Calculated properties

Task: estimate the DFT-r2SCAN result for an O atom (bonded to 2 In and 2 Zn; 3.48 Å from the defect) at interstitial H (charge -1; as a hydroxyl; nearest metals Zn at 2.5 Å, In at 2.5 Å, In at 2.7 Å, Zn at 2.7 Å and Zn at 2.8 Å) in amorphous InGaZnO₄ generated with a cooling rate of 270 K/ps (remark: such values missed their lab check; a learned potential made the glass; the structure isn't a minimum in HSE06; it may ionize in a larger cell; metals trap two of the electrons, and in HSE06 such forms are almost never as stable as charge +1; includes a lasting rearrangement of the glass).
Answer: C_Q (e²qQ/h) of ¹⁷O -2.17 MHz and electric field gradient asymmetry parameter 0.59